Calculated properties

compound & symmetry & theory & plasma energy ħω_p [eV] & rms Fermi velocity ⟨v_F²⟩^(1/2) [×10⁵ m/s] & ρλ [×10⁻¹⁶ Ω m²] & lowest plasma frequency ω$_p$ [eV] & ω$_p$,max [eV] & best-axis ρλ [×10⁻¹⁶ Ω m²] \\
\hline
ZnIr$_2$RuMg$_2$Y$_3$ & Amm2 & r2SCAN meta-GGA & 2.87 & 4.69 & 31.1 & 2.68 & 3.23 & 26.8 \\